Computed values

PBEsol on HSE06 geometries run on alpha-quartz SiO₂ (P3₂21, no. 154), N-N pair (N_O–N_O), defect charge -1, electron spin 1/2, point symmetry ~C1 (remark: HSE06, which gave the structure, may spread the hole too far) finished: net spin on all the N atoms = 0.90 electrons, net spin on all the O atoms = 0.07 electrons, net spin on all the Si atoms = 0.03 electrons
r²SCAN run on polar orthorhombic (Pca21) ZrO2 with Ge on 6.25% of the cation sites, (001) film at -3% biaxial strain, one quasi-random Zr30Ge2O64 cell, uniform polarization reversal with oxygen crossing the cation planes, through Pbcm (remark: the same calculation in r2SCAN+rVV10 missed its lab check; real films switch at far lower fields) finished: intrinsic coercive field from the path's steepest slope (forward) = 11.9 MV/cm, intrinsic coercive field from the path's steepest slope (backward) = 11.9 MV/cm
binary-encounter-Bethe (BEB) theory on Hartree-Fock orbitals with an ωB97M-V threshold run on gaseous ZrCl4(PMe3), name: tetrachloro(trimethylphosphine)zirconium (remark: not checked against measurements; Hartree-Fock's electronic state may differ from DFT's) finished: electron-impact ionization rate coefficient (Maxwellian electrons, kT = 2 eV) = 4.6e-16 m³/s, electron-impact ionization rate coefficient (Maxwellian electrons, kT = 3 eV) = 4.4e-15 m³/s, electron-impact ionization rate coefficient (Maxwellian electrons, kT = 5 eV) = 3.2e-14 m³/s, electron-impact ionization rate coefficient (Maxwellian electrons, kT = 10 eV) = 1.8e-13 m³/s
ωB97M-V//r2SCAN+rVV10 run on a-HfO₂ slab with 6.7 surface OH per nm², reaction OH* + aniline → NHPh* + H2O, cell footprint 1.19 nm² (remark: r2SCAN+rVV10 missed its lab check on barriers; one patch of a glass that a learned potential made) finished: activation barrier (from the adsorbed state) = 1.20 eV, transition-state energy (relative to the separated reactants) = -0.29 eV
BEEF-vdW on rescaled rev-vdW-DF2 geometries run on Rh(110) with one Rh atom 1.2 Å below the surface replaced by Ta (remark: the same calculation in rev-vdW-DF2 missed its lab check on pure metals) finished: substitution energy (Ta taken from solid Ta, Rh returned to solid Rh) = -2.31 eV, segregation energy (from the like site 5.2 Å deep, negative if this site is favored) = -0.19 eV
r2SCAN ΔSCF on r2SCAN+rVV10 geometries run on bare amorphous InGaZnO₄ substrate, C atom (bonded to 2 O, and to O of the surface) of intact adsorbed CO2, coverage 0.86 × 10¹⁴ cm⁻² (remark: not checked against measurements; one small patch, and a learned potential made the glass; a bond of the surface opens) finished: initial-state part of the C 1s shift (relative to C bonded to 2 O in gaseous CO2) = 0.96 eV
CCSD(T)//ωB97X-D3(BJ) run on gas-phase dissociation GaMeBr2 → GaBr2 + CH3 (remark: not checked against measurements) finished: bond dissociation energy at 0 K = 3.16 eV
transition-state theory on rev-vdW-DF2//r2SCAN+rVV10 run on amorphous Si₃N₄ with surface densities of 4.3 NH₂ and 4.3 NH per nm², reaction N-H* + MoCl5 → N-MoCl4* + HCl at a full inhibitor layer of acetic acid (bound by AcOH + NH2* → C2H3O2* + NH3; 4.3 per nm²), less one molecule per cell,, supercell area 1.16 nm², p_gas = 10 Pa (remark: not checked against measurements; a higher saddle may lie on the way; from a constrained structure, not a true saddle; its edge-sharing tetrahedra may be unusually reactive; one patch of a glass that a learned potential made; the slab has a lower form; with estimated vibrations) finished: Arrhenius activation energy of the reaction from the adsorbed state (400 °C) = 0.56 eV, log10 of the rate constant of the reaction from the adsorbed state in s⁻¹ (400 °C) = 9.0, log10 of the reaction probability per collision (400 °C) = -1.8